Calculated properties

crystal & symmetry & theory & remark & result \\
\hline
ReCu2Zn & P4/mmm & DFT-r2SCAN & doubtful: it includes the strain energy of another functional's geometry & heat of formation 0.13 eV per atom \\
tetragonal Al$_{4}$Nb$_{2}$La & No. 139 & DFT-PBEsol & without LO-TO splitting & ω$_{max}$(Γ) 337 cm^-1 \\